Calculations on ZrAs (zirconium monoarsenide) [Fm-3m] with r2SCAN yield a formation energy of -1.27 eV atom⁻¹.
Calculations on ZnInGaO4 [R3m] with r2SCAN yield a formation energy of -1.88 eV atom⁻¹.
With r2SCAN, we obtain for the (110) surface of LaPt [Pm-3m] a workfunction of 2.60 eV.
With r2SCAN, we obtain for the Mo-Al compound Mo3Al8 [C2/m] a formation energy of -0.37 eV atom⁻¹.
With r2SCAN+rVV10, we obtain for a (101)-oriented surface of Rb3BN2 [I4/mmm] an ionization energy of 0.98 eV.
With PBEsol, we obtain for Si: silicon with 2 N and 1 H added, in charge state +1, structure e4abc1 an energy relative to the starting structure of -0.81 eV.
With HSE06 with PBE spin-orbit shift and PBE potential alignment, we obtain for the cation-first AlSb-on-GaInPSb heterojunction at a strain of +0% (remark: positive if it keeps its carrier in the second material) a valence band offset of -0.0115 eV and a conduction band offset (CBO) of 0.897 eV.
Calculations on ilmenite-type sodium bismuthate(V) with PBEsol yield a formation energy of -1.21 eV atom⁻¹.
Calculations on MoRhP [Pnma] with r2SCAN yield a volume of 13.6 Å³ per atom.
Calculations on the Mg-Co compound Mg5Co [P63/mmc] with r2SCAN yield a density of 2.45 g/cm3, an energy relative to competing phases of 163 meV per atom, a cohesive energy E_c of 2.05 eV atom⁻¹ and a DOS at E_F of 0.41 per eV per atom.
Calculations on TcAlGe (technetium aluminum germanide) [Fdd2] with r2SCAN yield a formation energy of -0.44 eV atom⁻¹.
With r2SCAN, we obtain for Ac2ZrSe5 (actinium zirconium selenide) [Pnma] a density of 7.28 g/cm3, an energy relative to competing phases of -26 meV per atom and a cohesive energy E_c of 5.28 eV atom⁻¹.